Simulation summary

| compound | symmetry | system | functional | WF [eV] |
|---|---|---|---|---|
| tetragonal Co2PtNi2Al5 | No. 123 | (101) slab, 5.5 Å slab | DFT (PBEsol) | 4.2 |
| Ni2AuIn4 | - | (10-11) slab, ≈7-Å-thick layer with the outermost In substituted by Sn, indices in the ordered crystal's lattice basis | HSE06 hybrid DFT | 4.2 |
| tetragonal Ta4Co5 | No. 139 | (100) slab, 16.0 Å slab | DFT (PBEsol) | 4.1 |
| orthorhombic Zr2Co2Al | No. 71 | (010) slab, 15.6 Å slab | r2SCAN meta-GGA | 4.2 |
| trigonal Ru5RhPt2 | No. 156 | (11-20) slab, 6.8 Å slab | r2SCAN+SOC | 4.6 |
| MnAu2Zn | - | (110) slab, roughly 9 Å in thickness, outermost Au sites occupied by Pd | AM05 | 4.3 |
| orthorhombic Ag2CuSn | No. 59 | (100) slab, 4.6 Å slab | r2SCAN meta-GGA | 4.5 |
| orthorhombic WPt3 | No. 59 | (100) slab, 9.1 Å slab | HSEsol+SOC | 5.6 |
| CaCo2SiP | I4mm | (100) surface, 7.6 Å film | DFT (PBEsol) | 4.2 |
| hexagonal TiIrGe | No. 187 | (11-20) slab, 10.6 Å slab | r2SCAN meta-GGA | 4.6 |
| hexagonal Mg2Ga | No. 189 | (10-10) slab, 9.4 Å slab | DFT (PBEsol) | 3.4 |
| hexagonal NbPtCu | No. 187 | (11-20) slab, 6.5 Å slab | DFT-LDA | 4.8 |